Within r²SCAN, an H atom (neighbours In at 2.04 Å (which has 5 O), In at 2.05 Å (5 O); nearest O at 2.49 and 2.53 Å) at an O vacancy holding one H (charge +1; as H on metal; the missing O was bonded to 2 In, 1 Ga and 1 Zn; nearest metals In at 1.8 Å, Zn at 2.2 Å, Ga at 2.2 Å, In at 2.5 Å and Zn at 3.4 Å) in a-In–Ga–Zn–O with cation ratio In:Ga:Zn = 1:3:6 (remark: such values missed their lab check, which had only other elements; a learned potential made the glass; includes a lasting rearrangement of the glass; the sign means little, as η is near 1) is found to have a C_Q(²H) of 0.025 MHz and an electric field gradient asymmetry parameter of 0.90.
An In atom (neighbours O at 2.10, 2.12, 2.16, 2.19, 2.22 and 2.39 Å; nearest metal In at 3.21 Å) in amorphous-phase InGaZnO$_4$ (pristine structure from quench run 2) was studied in HSE06 ΔSCF on r2SCAN geometries (remark: not checked against measurements; a learned potential made the glass), where its indium 3d core-level binding energy minus its mean value in the film without defects equals -0.10 eV.
Within one-shot HSE06 on r2SCAN+rVV10 orbitals and geometries, an unsupported 6-cation-layer Hf$_{0.5}$Zr$_{0.5}$O$_2$ (010) slab cleaved from the antipolar Pbca phase (indices defined for lattice constants 10.0, 5.2, 5.1 Å, hafnium and zirconium occupying alternate planes, nothing adsorbed) (remark: this method missed its lab check; the k-mesh can miss a band edge) is found to have a bulk-based ionization potential (IP) of the surface with higher E$_{vac}$ of 9.86 eV and an ionisation potential from the bulk valence band maximum at the lower-vacuum-level face of 8.96 eV.
Within LAK on r2SCAN geometries, an O atom (bonded to 2 In and 1 Zn; 3.03 Å from the defect) at an O vacancy holding two H (charge +2; as one H on metal and a hydroxyl; the missing O was bonded to 1 In and 2 Zn; nearest metals Zn at 1.9 Å, In at 2.2 Å, Zn at 2.4 Å, In at 3.1 Å and Zn at 3.6 Å) in a-In–Ga–Zn–O with cation ratio In:Ga:Zn = 2:1:3 (remark: such values missed their lab check; a learned potential made the glass) is found to have an electric quadrupole coupling constant C_Q of the O-17 nucleus of 5.40 MHz.
Within transition-state theory on rev-vdW-DF2//r2SCAN+rVV10, the etch step (*Si)SiF3 + H2O(g) → *SiH + SiF3(OH)(g) (H2O breaking the last Si-Si back bond; once the site has reacted with 2 HF) on Si(111) whose top-layer Si atoms each carry one H (1.15 nm² surface cell) (remark: r2SCAN+rVV10 missed its lab check on barriers; a lower path may exist) is found to have a lg(r/s⁻¹) per free surface site at 25 °C, starting from the gas at a pressure of 1 Torr of -20.4, a lg(r/s⁻¹) per free surface site at 250 °C, starting from the gas at a pressure of 1 Torr of -10.6, a lg(r/s⁻¹) per free surface site at 600 °C, starting from the gas at a pressure of 1 Torr of -5.3, a log10 of the kinetic constant in s⁻¹ for the adsorbed molecule passing over the barrier at 25 °C of -13.9 and a log10 of the kinetic constant in s⁻¹ for the adsorbed molecule passing over the barrier at 250 °C of -3.3.
The complex formed by an interstitial hydrogen atom and the oxygen self-interstitial in monoclinic hafnium oxide (charge -1, atom: Hf with 8 O at 2.05 to 2.30 Å, 2.2 Å from the defect) was studied in HSE06 ΔSCF on r2SCAN geometries (remark: such values missed their lab check, which had only other elements; the frozen core may make Hf's shifts 10 to 20% too large), where its change in hafnium 4f binding energy from its perfect-crystal value equals -0.34 eV.
Within ωB97M-V//ωB97X-D3(BJ), the gas-phase dissociation Ge(CH2SiMe3)Cl3 → Ge(CH2SiMe3)Cl2 + Cl (remark: not checked against measurements) is found to have a bond dissociation energy (BDE) at 0 K of 3.99 eV.
interstitial H in amorphous In-Ga-Zn oxide (In:Ga:Zn = 1:1:4) (156-atom sample no. 1) was studied in HSE06 + transition-state theory with r2SCAN prefactors (remark: a learned potential made the glass; the activation energy is too high, to judge by measurements), where its diffusion activation energy of the defect (charge state +1, 100–400 °C) equals 1.09 eV and its log10 of the diffusion prefactor in cm²/s (charge +1, 100 to 400 °C) equals -1.2.
Within r2SCAN-D4//ωB97X-D3(BJ), the gas-phase dissociative electron attachment e⁻ + FeCp(SiH3)(CO)2 → Fe(SiH3)(CO)2⁻ + Cp (remark: not checked against measurements; the double hybrid and the other functionals disagree) is found to have a thermochemical reaction threshold ΔE(0 K) of 2.28 eV.
An O atom (bonded to 3 Ga; 2.98 Å from the defect) at an O vacancy (charge +2; the missing O was bonded to 2 Ga; nearest metals Ga at 2.4 Å, Ga at 2.7 Å, Ga at 3.0 Å, Ga at 3.3 Å and Ga at 3.5 Å) in amorphous Ga2O3 was studied in LAK on r2SCAN geometries (remark: such values missed their lab check; a learned potential made the glass), where its electric quadrupole coupling constant C_Q of the O-17 nucleus equals 5.65 MHz.
Within r²SCAN, an O atom (bonded to 3 In; 2.66 Å from the defect) at interstitial H (charge +1; as a hydroxyl; nearest metals Zn at 2.4 Å, In at 2.5 Å, Zn at 2.5 Å, In at 2.6 Å and In at 2.6 Å) in a-In–Ga–Zn–O with cation ratio In:Ga:Zn = 4:2:3 (remark: such values missed their lab check; a learned potential made the glass) is found to have an electric quadrupole coupling constant C_Q of the O-17 nucleus of 6.05 MHz and an electric field gradient asymmetry parameter of 0.22.
gaseous TeCl2 (name: tellurium dichloride) was studied in B2GP-PLYP-D3(BJ)//ωB97X-D3(BJ), where its adiabatic EA equals 2.70 eV.
P on Si's site next to a vacancy of N in β-Si3N4 in P63/m (charge -3, spin 1/2, on the N site with 3 Si at a mean 1.74 Å, about Cs symmetry, nucleus: N with 3 Si at 1.72 to 1.77 Å, 3.08 Å from the atom with the most spin, mean of 2 alike) was studied in HSE (remark: its atoms moved far from the named sites), where its p-projected spin magnetization within the atom's PAW sphere equals 0.021 electrons.
the CsCl-type NiAl Σ3 (112)[1$\bar{1}$0] symmetric tilt boundary with W replacing Al (1.24 solute atoms/nm²) was studied in LAK + Landauer transport (remark: the same calculation in r2SCAN missed its lab check on pure metals' clean boundaries; may not be converged), where its added area-specific resistance vs. the undoped boundary equals 0.274 fΩ m², its resistance–area product (RA) equals 0.580 fΩ m², its average reflection probability R equals 37.8 % and its G/A (Landauer) equals 0.6506 ×10¹⁵ S/m².
Within CCSD(T)//ωB97X-D3(BJ), gas-phase negative ion formation via e⁻ + InBrI → InI⁻ + Br (remark: not checked against measurements) is found to have a thermochemical reaction threshold ΔE(0 K) of 0.79 eV.
Within harmonic transition-state theory on rev-vdW-DF2, the reaction Ru(EtCp)2* + H* → Ru(EtCp)* + EtCpH* on Ru(10-15) (EtCpH: 1-ethylcyclopentadiene) (remark: this method missed its lab check on barriers; the saddle is only one stage's, and another may be higher; DFT didn't follow the whole path) is found to have a log10(k$_f$/s⁻¹) at 200 °C, per site at unit coverages of -0.7, a log10(k$_f$/s⁻¹) at 300 °C, per site at unit coverages of 1.5, a log10(k$_f$/s⁻¹) at 400 °C, per site at unit coverages of 3.1 and a log₁₀(k_−1/s⁻¹), reverse step, per site with θ = 1 for each reacting adsorbate, T = 300 °C of -12.8.
Within r²SCAN, Ir in Fm-3m (remark: not checked against measurements) is found to have an area-normalised bulk conductance in the ballistic limit ([111] direction, 300 K) of 1.89 ×10¹⁵ S/m².
a shorted MIM capacitor with a wurtzite GaN(0001) dielectric and W(110) electrodes (8 cation planes thick, bcc W strained to fit the film, single domain) was studied in LDA on r2SCAN+rVV10 geometries (remark: the same calculation in HSE06 missed its lab check; an interface reacted; a band edge is near the Fermi level in r2SCAN+rVV10, so carriers may spill into the film; in GaN, electron barriers came out too high and hole barriers too low), where its conduction-band offset from the electrode Fermi level (P away from the interface) equals 0.13 eV, its electron barrier Φ$_e$ at the interface with positive bound polarization charge equals 1.08 eV, its hole barrier height for polarization directed away from the interface equals 1.82 eV and its p-type SBH (polarization into the interface) equals 0.87 eV.
Within PBE0-D3(BJ)/SMD//B3LYP-D4 with no outer waters and a literature proton hydration energy, the ionization equilibrium [Pb(HO$_2$)(H$_2$O)$_4$]⁺ ⇌ H⁺ + [Pb(HO$_2$)(OH)(H$_2$O)$_2$] + H$_2$O in aqueous media (ligand, in any protonation state: peroxide) (remark: the same calculation in ωB97M-V/SMD missed its lab check; the method's mean absolute error on like measurements is 4.1 log units) is found to have a negative base-10 logarithm of the acid dissociation constant at 25 °C of 8.3.
Within rev-vdW-DF2, the fragmentation of a C6 chain adsorbed on Rh(211) into 2 surface-bound CCC species (chain-C6: a chain of bare carbon atoms) (remark: this method missed its lab check) is found to have a forward barrier E$_a$,fwd, referenced to the adsorbed reactant of 1.39 eV.
Within CCSD(T)//ωB97X-D3(BJ), the gas-phase dissociative electron attachment e⁻ + TaCl3 → TaCl2⁻ + Cl (remark: not checked against measurements; a ground state's spin is unsure) is found to have a thermochemical reaction threshold ΔE(0 K) of 3.17 eV.
Within r2SCAN+rVV10, a single Mo adatom on Cu(111) with Ti in a quarter of its top layer (remark: the added element's arrangement is assumed) is found to have an energy change upon incorporation by exchange with a surface atom of -0.678 eV.
A nickel dopant on an aluminum site in ordered Sc$_{0.125}$Al$_{0.875}$N in Cm, #8 (alloy with ordered site occupancy, 2a crystallographic site with 4 adjacent nitrogen atoms, 1.91 Å away on average) was studied in r2SCAN with HSE06 band edges (remark: the carriers may be the host's own; a charge may not be stable; this method missed its lab check), where its highest thermodynamically stable charge state equals 2 e.
The reaction C5H13O2Si* → C3H7* + C2H6O2Si* at a full inhibitor layer of trimethoxy(propyl)silane (bound by Si(nPr)(OMe)3 → SiC5H13O2* + CH3O*; 1.3 per nm²) on bare (001) face of TiSi$_2$ in the C54 structure (Strukturbericht notation) (1.57 nm² supercell) was studied in transition-state theory on optB88-vdW//r2SCAN+rVV10 (remark: r2SCAN+rVV10 missed its lab check on layers' densities and losses; other bonds change too; the product can fall back, so it assumes a further step that takes 1 s; the products may lie far above their lowest places; the slab has a lower form), where its lg(r$_{net}$ / s⁻¹) per site, competing pathways excluded, T = 150 °C equals -10.3, its lg(r$_{net}$ / s⁻¹) per site, competing pathways excluded, T = 250 °C equals -8.3, its lg(r$_{net}$ / s⁻¹) per site, competing pathways excluded, T = 350 °C equals -7.0 and its lg(r$_{net}$ / s⁻¹) per site, competing pathways excluded, T = 450 °C equals -6.0.
A sodium dopant on an yttrium site in trigonal yttrium oxyfluoride was studied in r2SCAN with HSE06 band edges (remark: a further charge may be stable), where its highest thermodynamically stable charge state equals 0.00 e and its lowest stable net charge equals -2 e.
Within r2SCAN+rVV10, vanadium on W's site beside an adatom of H in free-standing monolayer 2H-WSe2 (remark: the same atoms are lower as another defect; a lower bound, as the guest's own compounds aren't counted; not checked against measurements) is found to have an E$_f$(X⁰) under W-rich conditions (μ_V from bulk bcc V, μ_H from gas-phase H$_2$) of 0.29 eV and an E$_f$(X⁰) under Se-rich conditions (μ_V from bulk bcc V, μ_H from gas-phase H$_2$) of -1.33 eV.
the gas-phase dissociative electron attachment e⁻ + RuOCl4 → RuOCl3⁻ + Cl was studied in PBE0-D3(BJ)//ωB97X-D3(BJ) (remark: not checked against measurements), where its thermochemical reaction threshold ΔE(0 K) equals -2.22 eV.
Within RPBE//rev-vdW-DF2, dissociation of adsorbed CHOH into HCO* and H* on Si-terminated CoSi$_2$(111) (remark: not checked against measurements) is found to have a reaction energy relative to isolated adsorbed species, without coadsorbate interactions of -0.43 eV.
Within ωB97M-V//ωB97X-D3(BJ), gaseous Ru(allyl)(CO)3 (name: (allyl)tricarbonylruthenium) is found to have a positive-ion energy change on relaxing from the neutral's geometry of -0.66 eV and a ΔE for anion relaxation from the neutral equilibrium structure of -0.40 eV.
One NO molecule in PSG with a cation fraction P/(P + Si) of 1/9 (model Si$_{32}$P$_4$O$_{74}$) (site of lowest insertion energy in one supercell, nearest atom of the unperturbed glass 2.77 Å from its center, tightest contact N–O 2.64 Å, thermal motion neglected) was studied in r2SCAN+rVV10 (remark: the glass is a bond-switching model; the search can miss sites where the gas takes an electron or reacts), where its highest harmonic frequency from the guest-only partial Hessian equals 1970 cm^-1, its 2nd highest harmonic normal-mode frequency of the gas species with the glass network fixed equals 200 cm^-1, its 3rd highest guest harmonic frequency in the frozen-host approximation equals 140 cm^-1, its 4th highest harmonic frequency of the guest (host atoms fixed) equals 80 cm^-1, its 5th highest harmonic frequency of the guest (host atoms fixed) equals 60 cm^-1 and its 6th highest harmonic frequency of the guest (host atoms fixed) equals 50 cm^-1.
the product complex of the gas-phase silylation Ni(CH2CHCH2)Cp + SiH4 → Ni(CH2CHCH2)(SiH3) + CpH (calculated as a singlet) was studied in PBE0-D3(BJ)//ωB97X-D3(BJ) (remark: not checked against measurements), where its H(298 K) − ΣH(free reactants, 298 K) equals 6.6 kJ/mol.
Within B2GP-PLYP-D3(BJ)//ωB97X-D3(BJ), the dissociation of an isolated FeF(CO)$_3$ molecule into Fe(CO)$_3$ and F⁻ upon capture of a free electron (remark: not checked against measurements; a ground state's spin is unsure; spin-contaminated) is found to have a thermochemical reaction threshold ΔE(0 K) of 0.55 eV.